Computed values

Task: estimate the PBEsol result for a film, in (001) orientation, of Cr2W (thickness ≈ 13 Å, Mn substituted for the outermost Cr).
Answer: DOS within ~0.2 eV of EF 0.807 states/eV per atom

Q: What does r²SCAN give for a (100) slab of tetragonal Pd8Cr (No. 139) (slab thickness = 16.4 Å) (remark: not the ground state)?
A: The total magnetic moment per atom is 0.25 μB/atom.

Task: estimate the HSE06 result for Se_P (site 1 of 2) in monoclinic La5P4S (No. 12) (site fraction 1/12).
Answer: DOS within ~0.4 eV of EF 0.221 states/eV per atom

Q: What does OFR2 give for Ag substituting for Rh (next to 2 Rh and 6 Sn) in Rh3Sn4 (R-3m) (1 in 12) (remark: doubtful: it includes the strain energy of another functional's geometry)?
A: The substitution energy E_sub is 0.66 eV.

Task: estimate the LDA result for Rh_Pt in rhombohedral PtSSe (No. 166) (site fraction 1/8) (remark: doubtful: it includes the strain energy of another functional's geometry).
Answer: substitution energy E_sub -0.28 eV

Task: estimate the r2SCAN+SOC result for monoclinic MnLiNaBr2Cl2 (No. 6).
Answer: total magnetic moment per atom 0.71 μB/atom

Q: What does r²SCAN give for a (10-10) slab of hexagonal VCaGe3 (No. 194) (slab thickness = 21.3 Å)?
A: The surface energy is 0.96 J/m².

Task: estimate the HSE06 result for the (11-20) surface of NiAs-type ScTe (P63/mmc) (6.1 Å film).
Answer: work function 3.20 eV

Q: What does HSE06 give for tetragonal Rh5ZrP (No. 123)?
A: The DOS within ~0.4 eV of EF is 0.484 states/eV per atom.

Q: What does PBEsol give for a film, in (001) orientation, of CuZrHfSi4 (≈7-Å-thick layer with the outermost Cu substituted by Au, indices in the ordered crystal's lattice basis)?
A: The average distance from each atom to its closest neighbor is 2.514 Å, the out-of-plane distance between the outermost atoms is 5.899 Å and the distance from a substituted site to the nearest host atom in the film is 2.466 Å.

Q: What does HISS give for a (110) slab of monoclinic ZnLiKO2 (No. 12) (slab thickness = 9.4 Å)?
A: The computed minimum vertical band gap is 3.725 eV.

Q: What does r²SCAN give for a vanadium substitutional on Ti (next to 6 Al and 8 Ti) in rhombohedral Al2Ti3 (No. 166) (site fraction 1/21) (remark: doubtful)?
A: The substitution energy E_sub is 0.34 eV.

Task: estimate the r²SCAN result for rhombohedral VTiO3 (No. 161).
Answer: largest on-site spin moment 2.129 μB

Q: What does BEEF-vdW give for Sb substituting for Pb (site 3 of 3) in Pb4Hf3TiO12 (Pm) (1 in 8)?
A: The computed max. energy gap near EF is 2.920 eV and the computed energy gap between occupied and unoccupied states is 0.000 eV.

Task: estimate the HSE06+D3 result for a sheet of H2P2ZrO6 (P-3) (1 layer).
Answer: computed minimum vertical band gap 6.312 eV and mh* (harmonic average over directions) 1.669 m_e

Q: What does PBEsol+D3(BJ) give for C_P in tetragonal In4PAs2Sb (No. 115) (site fraction 1/4) (remark: doubtful: it includes the strain energy of another functional's geometry)?
A: The substitution energy E_sub is 3.06 eV.

Task: estimate the MS-B86bl result for a (11-20) slab of rhombohedral GaCdAsS (No. 160) (slab thickness = 12.1 Å).
Answer: valence band maximum below the vacuum level 5.34 eV

Q: What does HSE06 give for triclinic Hg3Cd4SeTe6 (No. 1)?
A: The computed max. energy gap near EF is 0.633 eV and the computed energy gap between occupied and unoccupied states is 0.633 eV.

Task: estimate the r2SCAN+rVV10 result for a (110) slab of L10 FeNi (No. 123) (slab thickness = 5.2 Å).
Answer: work function 4.72 eV

Q: What does RPA@r2SCAN give for V4AlGa (Cmmm)?
A: The energy relative to the composition-weighted average of V2Ga and V2Al in their I4/mmm forms is -0.621 meV per atom.

Task: estimate the mTASK result for N_O (next to 1 Hf and 2 Sn) in orthorhombic SnHf2GeO8 (No. 47) (site fraction 1/24).
Answer: total magnetic moment per cell 1 μB and largest on-site spin moment 0.663 μB

Task: estimate the r²SCAN result for a (110) slab of cubic AlAuTi (No. 216) (slab thickness = 10.7 Å).
Answer: surface energy 1.96 J/m²

Task: estimate the rev-vdW-DF2 result for Pd_Ir in CsCl-type AlIr (site fraction 1/16).
Answer: DOS within ~0.4 eV of EF 0.361 states/eV per atom

Q: What does BEEF-vdW give for tetragonal Ag4Pt5 (No. 139) (remark: doubtful: it includes the strain energy of another functional's geometry)?
A: The ΔHf is 0.04 eV/atom.